{"compound": "MgGa2Te4", "space_group": "Ama2, no. 40", "method": "DFT-r2SCAN", "lattice constant a [Å]": 8.700, "lattice constant b [Å]": 8.727, "lattice constant c [Å]": 12.06, "density [g/cm³]": 4.890, "mean distance to the nearest neighbour [Å]": 2.640}
{"compound": "MgRuAl", "space_group": "Amm2, no. 38", "method": "DFT-PBEsol", "density of states within about 0.2 eV of the Fermi level [states/eV per atom]": 0.399, "shear modulus (Hill average) [GPa]": 60.55, "Young's modulus (Hill average) [GPa]": 157.0, "Poisson's ratio (Hill average)": 0.297, "longitudinal speed of sound in a polycrystal [km/s]": 6.057, "transverse speed of sound in a polycrystal [km/s]": 3.256}
{"compound": "Fe4AuGeC2", "space_group": "P-6m2", "method": "SevenNet-0 (machine-learned potential)", "formation energy [eV/atom]": -0.02}
{"compound": "Sc6WO12", "space_group": "R-3, no. 148", "system": "[1-100] axis strained uniaxially by -2%", "method": "DFT-PBEsol", "theoretical smallest direct gap [eV]": 3.295}
{"compound": "CaFe3O4", "space_group": "Pm-3m, no. 221", "system": "moments aligned in the same direction", "method": "DFT-r2SCAN", "density of states within about 0.2 eV of the Fermi level [states/eV per atom]": 0.680, "spin polarisation near the Fermi level [%]": -99.99, "largest spin moment on one atom [μB]": 3.530}
{"compound": "CsRbIrCl4Br2", "space_group": "I-4m2, no. 119", "system": "+1.2% equibiaxial strain in (001)", "method": "AM05", "magnetic moment [μB/atom]": 0.11}
{"compound": "MoCo2Ti", "space_group": "I-4m2", "system": "at 10 GPa", "method": "r2SCAN-L", "remark": "doubtful: it includes the strain energy of another functional's geometry", "enthalpy relative to the I4/mmm structure [meV/atom]": 65.19}
{"compound": "beta-WB", "space_group": "Cmcm", "system": "+2.4% biaxial strain in the (001) plane", "method": "PET-OMAD-S (machine-learned potential)", "energy relative to the unstrained cell [meV/atom]": 15.42, "mean in-plane stress, positive in tension [GPa]": 9.692}